Simulation summary

When Zr_Si in the topmost plane of tetragonal WSi2(112) (Si termination) is calculated with rev-vdW-DF2, the height h of Zr above the top atoms of the bare surface is 0.32 angstrom, the Zr offset from the lattice site is 0.33 angstrom, the distance between Zr and the closest W atom is 2.69 angstrom, the distance between Zr and the closest Si atom is 2.75 angstrom, the partial charge on Zr from Bader analysis is 1.19 e and the largest host-lattice atomic displacement u_max is 0.18 angstrom. We ran rev-vdW-DF2 on one Zr atom replacing one Si atom 1.5 Å under the Si-terminated (011) face of IrSi (indexed with b < a < c) (remark: a whole plane shifted sideways, so it may depend on the slab's size) and found that its height h of Zr above the top atoms of the bare surface is -1.67 angstrom, its Zr offset from the lattice site is 0.67 angstrom, its distance between Zr and the closest Ir atom is 2.58 angstrom, its distance between Zr and the closest Si atom is 2.82 angstrom, its partial charge on Zr from Bader analysis is 1.63 e and its largest host-lattice atomic displacement u_max is 0.79 angstrom.